formula; space group; case; method; remark; result
monoclinic (P21/c) ZrO2 with Ti on 6.25% of the cation sites; -; clamped to the polar phase's (111) plane at +1% biaxial strain, in its own lowest orientation, one quasi-random Zr30Ti2O64 cell; r²SCAN; not checked against measurements; theoretical E_g (counting any defect levels) 3.65 eV
orthorhombic (Pca2_1) HfO2(111) ferroelectric capacitor with N-terminated MoN(0001) electrodes at zero bias; -; 6 cation planes thick, NiAs-type MoN strained to fit the film, abrupt single-domain model, polarization counted from cubic fluorite; PBEsol on r2SCAN+rVV10 geometries; "not checked against measurements; the electrode is strained by up to 5.9%; an electrode reconstructed"; out-of-plane electric field E_z inside the film (negative if antiparallel to P) -1.3 MV/cm
an O vacancy with added F near the interface of amorphous Al2O3 on amorphous InGaZn4O7; -; 0.7 Å into the amorphous Al2O3 from interface 1; HISS; "one site in one model; includes a wider rearrangement of the stack; a lower structure may be missing; not checked against measurements"; "DFT reaction energy of passivation against F2 molecules, E_F at mid-gap in amorphous InGaZn4O7 (negative values exothermic) -3.48 eV; energy change on passivation from HF, evolving 1/2 H2, with the Fermi level at midgap of amorphous InGaZn4O7 (exothermic < 0) -0.44 eV"
clean molybdenum (110) surface; -; "reaction [C5H7O2]* + Mo(PhEt)2 → [C5H7O2]Mo(PhEt)* + PhEt (Mo(PhEt)2 = bis(ethylbenzene)molybdenum) at a full inhibitor layer of acetylacetone (enol) (bound by Hacac → C5H7O2* + ½ H2; 3.3 per nm²), less one molecule per cell,, 1.54 nm² cell"; r2SCAN+rVV10; "not checked against measurements; a spectator ligand has slipped on or left its metal"; ΔE_rxn (separated reactants → adsorbed products) -0.39 eV
In2O3 (Ia-3) with Sc on 3.12% of the In sites (9.5×10²⁰ cm⁻³); -; periodic array of neutral dopants, site beside 6 O, at the undoped r2SCAN lattice, site symmetry 2, no spin-orbit coupling; LAK on r2SCAN geometries; "not checked against measurements; another form is close in energy, and other methods may prefer it"; Ω_cell × rms electron–dopant matrix element M_kk′ for k and k′ 0.62 Å⁻¹ apart at 1.21 eV from the band edge 52 eV Å³
a-In-Ga-O (cation ratio In:Ga = 1:1); -; "O atom (bonded to 3 In and 1 Ga; 3.97 Å from the defect) at interstitial H (charge -1; as a hydroxyl; nearest metals Ga at 2.5 Å, In at 2.7 Å, Ga at 2.8 Å, In at 3.1 Å and Ga at 3.3 Å)"; r²SCAN; "such values missed their lab check; a learned potential made the glass; it may ionize in a larger cell; metals trap two of the electrons, and in HSE06 such forms are almost never as stable as charge +1; includes a lasting rearrangement of the glass; the sign means little, as η is near 1"; "¹⁷O quadrupolar coupling constant C_Q 3.01 MHz; asymmetry parameter of the nuclear quadrupole interaction 1"
reaction Hdmap* → dmap* + H* on Ni/Si-terminated NiSi(111); -; Hdmap: 1-dimethylamino-2-propanol, dmap: 1-dimethylamino-2-propoxide; r2SCAN+rVV10//rev-vdW-DF2; not checked against measurements; reaction energy at infinite separation of the adsorbed species -1.60 eV
first intermediate in the aqueous cleavage of the Si-O bond of Si(OSiH3)3-OSiH3 (a cluster model of SiO2) by acid hydrolysis with H3O⁺; -; "3 further explicit waters, etchant at 1 mol/L, associative path; at this point: adduct"; B3LYP-D4/C-PCM; -; internuclear distance of the scissile Si–O bond to the leaving group 1.645 Å
elementary step SiClCH3* → CH3* + SiCl* over the Si termination of hexagonal MoSi2(10-11); -; -; harmonic transition-state theory on optB88-vdW//rev-vdW-DF2; the same calculation in rev-vdW-DF2 missed its lab check on barriers; "200 °C forward rate constant, log10(k/s⁻¹) -0.3; 300 °C forward rate constant, log10(k/s⁻¹) 2.0; 400 °C forward rate constant, log10(k/s⁻¹) 3.5; base-10 logarithm of the per-site reverse rate constant in s⁻¹ at 300 °C and unit coverages 1.3"
monoclinic P21/c ZrO2 with 6.25% cation-site Sc doping and 1.56% of O sites vacant for charge compensation; -; clamped to the polar phase's (001) plane at -2% biaxial strain, in its own lowest orientation, one quasi-random Zr30Sc2O63 cell; r²SCAN; not checked against measurements; relative energy (polar Pca2_1 film = 0) -38.9 meV per formula unit
wurtzite-structure AlN containing 8.33 at.% zinc and 8.33 at.% hafnium relative to total cations; -; (0001) film at +2% biaxial strain, one quasi-random Al40Zn4Hf4N48 cell; PBEsol; not checked against measurements; c-axis longitudinal acoustic velocity with piezoelectric stiffening 8.30 km/s
a-In-Zn-O (cation ratio In:Zn = 1:2); -; "O atom (bonded to 2 In and 2 Zn; 3.21 Å from the defect) at an O vacancy (charge 0; the missing O was bonded to 4 In; nearest metals In at 1.7 Å, In at 1.8 Å, In at 2.5 Å, Zn at 2.9 Å and In at 2.9 Å)"; LAK on r2SCAN geometries; "such values missed their lab check; a learned potential made the glass; includes a lasting rearrangement of the glass"; ¹⁷O quadrupolar coupling constant C_Q 2.20 MHz
clean tungsten (110) surface; -; "reaction SiH3(nBu) → C4H11Si* + H* (by C-H scission; SiH3(nBu) = butylsilane), 1.13 nm² cell"; RPBE//r2SCAN+rVV10; "r2SCAN+rVV10 missed its lab check on barriers; a lower path may exist"; "surface reaction barrier starting from the adsorbed state 1.13 eV; E_TS relative to the separated reactants -0.76 eV"
NbP (niobium monophosphide); I41md; -; rev-vdW-DF2; not checked against measurements; "harmonic Gibbs free energy of formation at 200 °C from solid Nb and black phosphorus -0.999 eV per atom; harmonic Gibbs free energy of formation at 300 °C from solid Nb and black phosphorus -0.990 eV per atom; harmonic Gibbs free energy of formation at 400 °C from solid Nb and black phosphorus -0.981 eV per atom"
CH3CHCHC(CH3)O adsorbed on Al-terminated θ-CuAl2(001); -; -; r2SCAN+rVV10//rev-vdW-DF2; the same calculation in rev-vdW-DF2 missed its lab check; "E_ad (negative = bound) -2.66 eV; formation energy taking CH4(g), H2O(g) and H2(g) as reference states 3.42 eV"
5-layer stack of WSe2 in AbA BcB CbC AcA CbC stacking; -; sites lettered from the bottom, anions in capitals; LDA; not checked against measurements; "average electrostatic potential at the atoms of layer 2 relative to those of layer 1 (layers numbered from the bottom) -50.8 mV; average electrostatic potential at the atoms of layer 3 relative to those of layer 2 (layers numbered from the bottom) -0.3 mV; average electrostatic potential at the atoms of layer 4 relative to those of layer 3 (layers numbered from the bottom) 62.1 mV; average electrostatic potential at the atoms of layer 5 relative to those of layer 4 (layers numbered from the bottom) -75.8 mV"
InGaZnO4 quenched into the amorphous state at 270 K ps⁻¹; -; O atom (bonded to 2 In, 1 Ga and 1 Zn at 1.89 to 2.24 Å), defect-free, quenched sample 2; LAK on r2SCAN geometries; "such values missed their lab check; a learned potential made the glass"; ¹⁷O quadrupolar coupling constant C_Q 2.16 MHz
Ca2MgPt2; Immm; r2SCAN structure, axes a < b < c; HSE06; -; "G/A (ballistic) across (001) 0.399 ×10¹⁵ S/m²; G/A (ballistic) across (100) 0.518 ×10¹⁵ S/m²; G/A (ballistic) across (010) 0.540 ×10¹⁵ S/m²; G/A (ballistic) across (110) 0.537 ×10¹⁵ S/m²; G/A (ballistic) across (101) 0.524 ×10¹⁵ S/m²; G/A (ballistic) across (011) 0.517 ×10¹⁵ S/m²"
one In atom on unsupported monolayer h-BN with a four-atom pore (one N and its three neighbours missing); -; -; r2SCAN+rVV10; this method missed its lab check; "binding energy at the global-minimum site with respect to the free atom, positive if bound 6.32 eV; energy relative to bulk In at its deepest site -3.67 eV; ΔE at the most stable site, relative to an adatom on the defect-free sheet -6.00 eV"
interstitial Y in amorphous Ta2N; -; relaxed from the largest voids, mean over sites; r²SCAN; a learned potential made the glass; "Bader charge of Y at the saddle point of the lowest-barrier hop 1.52 e; volume assigned to yttrium by Bader partitioning at the transition state of the lowest-activation-energy hop 14.0 Å^3; local moment on the Y atom at the top of the lowest migration barrier 0.0 Bohr magnetons; distance between Y and the closest neighboring atom at the saddle point of the lowest-barrier jump 2.23 Å"
gaseous GaCl(NMe2); -; name: chloro(dimethylamido)gallium; ωB97X-D3(BJ); -; "q_Hirshfeld(Ga) 0.40 e; q_Hirshfeld(Cl) -0.24 e; Hirshfeld (stockholder) charge on the dimethylamido moiety -0.15 e; net Hirshfeld spin population at the Ga site 0.75; net Hirshfeld spin population at the Cl site 0.13; Hirshfeld spin density on the NMe2 ligand 0.13"
the gas-phase dissociative ionization e⁻ + SnHI3 → SnI3 + H⁺ + 2 e⁻; -; -; r2SCAN-D4//ωB97X-D3(BJ); not checked against measurements; 0 K thermochemical threshold energy 16.10 eV
diamond-cubic Ge; Fd-3m; Ba on Ge's site; DD-RSH-CAM; -; "r_min(Ba–Ge), charge state q = 0 2.87 Å; displacement of Ba from the lattice site in charge state 0 1.41 Å; r_min(Ba–Ge), charge state q = -1 3.11 Å; displacement of Ba from the lattice site in charge state -1 1.40 Å; r_min(Ba–Ge), charge state q = -2 3.12 Å; displacement of Ba from the lattice site in charge state -2 1.40 Å"
GaN (gallium mononitride); -; Ni-on-Ga substitution (NiGa), charge 0, spin 3/2, about C3v symmetry, nucleus: Ga with 4 N at 1.94 to 1.96 Å, 3.17 Å from the atom with the most spin, mean of 3 alike, the higher in isotropic coupling's size of 2 such; HSE06; the isotropic part lacks core polarization; "⁶⁹Ga isotropic hyperfine coupling -3.98 MHz; ⁶⁹Ga anisotropic hyperfine parameter b (A∥ = a + 2b) 1.00 MHz"
amorphous In-Ga-Zn oxide (In:Ga:Zn = 3:1:1); -; "Ga atom (bonded to 4 O and 1 H; to 4 O without the defect; 1.83 Å from the defect) at an O vacancy holding two H (charge 0; as two H on metals; the missing O was bonded to 1 In and 3 Zn; nearest metals Zn at 1.9 Å, Zn at 2.1 Å, In at 2.1 Å, Zn at 2.8 Å and Zn at 3.3 Å)"; LAK on r2SCAN geometries; "such values missed their lab check; a learned potential made the glass"; ⁷¹Ga QCC (C_Q) -22.5 MHz
adsorbate-free Ru(0001); -; "Ge atom (in ClGe; bonded to Cl, and to 3 Ru of the surface) of reacted GeCl4 (split into ClGe (on Ru) and 3 × Cl (on Ru)), coverage 0.99 per nm²"; RPBE ΔSCF on r2SCAN+rVV10 geometries; "not checked against measurements; a 3p hole stands in for the 3d one; other products may be lower"; work-function-corrected Ge 3d5/2 binding energy shift vs. Ge with 4 bonded Cl neighbours in GeCl4 vapour (Φ of the adsorbate-free surface added) -5.33 eV
decomposition of SiF3I* into SiF3* and I* over Si/Ti-terminated TiSi2(131) in the C54 phase (lattice constants ordered a < b < c); -; -; harmonic transition-state theory on optB88-vdW//rev-vdW-DF2; the same calculation in rev-vdW-DF2 missed its lab check on barriers; "200 °C forward rate constant, log10(k/s⁻¹) 11.7; 300 °C forward rate constant, log10(k/s⁻¹) 11.9; 400 °C forward rate constant, log10(k/s⁻¹) 12.0; base-10 logarithm of the per-site reverse rate constant in s⁻¹ at 300 °C and unit coverages -3.9; log10 of the reactive uptake coefficient per gas-surface collision at T = 300 °C 0.0"
HfO2(-111) (monoclinic, fluorinated, F coverage 18.3 nm⁻²); -; C atom (bonded to H and 2 C) of intact adsorbed acetylacetone (enol), coverage 0.76 per nm²; r2SCAN ΔSCF on r2SCAN+rVV10 geometries; "not checked against measurements; the surface is metastable, as it has a lower form; a bond of the surface opens"; "BE(C 1s) − BE(C 1s of C bonded to H and 2 C in Hacac gas) 1.83 eV; initial-state part of the C 1s shift (relative to C bonded to H and 2 C in gaseous Hacac) 2.83 eV; final-state (screening) part of the C 1s shift (relative to C bonded to H and 2 C in gaseous Hacac) -1.00 eV"
the gas-phase dissociative ionization e⁻ + PhNO2 → C6H4NO2 (SMILES O=[N+]([O-])c1[c]cccc1) + H⁺ + 2 e⁻; -; parent molecule: nitrobenzene; ωB97M-V//ωB97X-D3(BJ); -; 0 K thermochemical threshold energy 18.41 eV
amorphous In-Ga-Zn oxide (In:Ga:Zn = 1:2:1); -; In atom (bonded to 5 O at 2.05 to 2.48 Å), defect-free, quenched sample 1; HSE06 on r2SCAN geometries; "such values missed their lab check, which had only other elements; a learned potential made the glass"; indium-115 quadrupolar coupling C_Q 217 MHz
a single Ru adatom on Rh(110); -; -; transition-state theory on PBEsol; "the same calculation in r2SCAN+rVV10 missed its lab check on barriers; functionals disagree on its spin; the prefactor is assumed, and may be tenfold off"; "surface exchange rate per path for the adatom at 25 °C 1.3 s⁻¹; surface exchange rate per path for the adatom at 100 °C 340 s⁻¹; surface exchange rate per path for the adatom at 250 °C 190000 s⁻¹; surface exchange rate per path for the adatom at 400 °C 6.4e+06 s⁻¹"
gas-phase dissociation COBr2⁺ (in loosely held pieces) → CBr2 + O⁺; -; -; ωB97M-V//ωB97X-D3(BJ); "not checked against measurements; unsure, as CCSD(T) disagrees"; reaction energy for dissociation at 0 K 10.70 eV